Computed values

- europium gold germanide EuAuGe (Imm2): DFT (r2SCAN) maximum on-site magnetic moment 6.83 μ_B, spontaneous magnetization 1.24 T, absolute spin polarisation at the Fermi level 76 %, energy of the lowest non-ferromagnetic order relative to the ferromagnetic state 16 meV per magnetic atom
- yttrium tantalum boride YTa₄B₄ (Immm): DFT (PBE) net magnetization 0.00 Bohr magnetons per atom
- nickel platinum chloride NiPtCl₆ (R3̄): r²SCAN+rVV10 crystal density 4.83 g/cm3, energy above the lowest-energy combination of other phases 50 meV per atom, cohesion energy 3.14 eV/atom
- lanthanum tungsten nitride LaWN₃ (R3c): r²SCANh net magnetization 0.00 Bohr magnetons per atom
- lanthanum rhodium boride LaRh₃B₂ (P6/mmm), compare: mixture: LDA against the same mixture energy above the competing phase assemblage in the local-density approximation -8 meV per atom
- Ti2Cl (P-3m1): rev-vdW-DF2 formation energy from the elements -0.82 eV/atom
- rubidium nickel manganese chloride Rb₂NiMnCl₆ (P4/mmm), transition: Néel: PBE force theorem Curie–Weiss temperature from the magnetic force theorem -526 K, width of the magnon spectrum from force-theorem calculations 308 meV, spin-wave velocity (magnetic force theorem) 43.8 km/s
- CsCaCl3 (P63/mmc): G0W0@r²SCAN min. E_g^dir (G0W0, r2SCAN start) 8.73 eV, energy of the minimum direct gap above E_g in r²SCAN-based G₀W₀ 0.00 eV